DFT results

compound & system & theory & remark & change in adsorption energy relative to the clean surface (positive = weaker binding) [eV] \\
\hline
MoCl₄ adsorbed on H-precovered Mo(110) with 5.3 H atoms per nm² & 1.12 nm² surface supercell & RPBE//rev-vdW-DF2 & the same calculation in rev-vdW-DF2 missed its lab check on clean surfaces; it may split as it lands; an adsorbed state may be short-lived & 0.04 \\
CH₃O adsorbed on Ru(0001) in the presence of 1.3 preadsorbed ethylbenzene molecules per nm² & 1.59 nm² cell, PhEt: ethylbenzene & optB88-vdW//rev-vdW-DF2 & the same calculation in rev-vdW-DF2 missed its lab check on clean surfaces; the clean surface's cell may differ in width & 0.14 \\
adsorbed PF₃ on Ir(111) with preadsorbed CO at 5.6 per nm² & 1.61 nm² surface supercell & r2SCAN+rVV10//rev-vdW-DF2 & the same calculation in rev-vdW-DF2 missed its lab check on clean surfaces; the clean surface's cell may differ in width & 0.13 \\
Rh(C2H4)2(acac) adsorbed on Rh(111) precovered with 23.5 B per nm² & 1.57 nm² cell, acac: acetylacetonate & optB88-vdW//rev-vdW-DF2 & the same calculation in rev-vdW-DF2 missed its lab check on clean surfaces; an adsorbed state may be short-lived; it may split as it lands; the layer has a lower arrangement that the search missed; the search may have missed a lower arrangement of the layer; it binds differently on the clean surface & 0.38 \\